[DFT (r2SCAN)] dolomite-type B2CaO6Sn, V_Ca^{×}, Ca-rich: E_f = 12.02 eV